Calculated properties

With LAK on r2SCAN geometries, we obtain for a Ga atom (bonded to 4 O; 3.71 Å from the defect) at an O vacancy holding one H (charge +1; as H on metal; the missing O was bonded to 2 In and 1 Zn; nearest metals In at 2.1 Å, Zn at 2.5 Å, In at 2.6 Å, Zn at 2.9 Å and Zn at 3.7 Å) in low-density amorphous InGaZnO₄ (4.75 g/cm³) (remark: such values missed their lab check; a learned potential made the glass) a quadrupole interaction constant C_Q of the ⁷¹Ga nucleus of -18.3 MHz.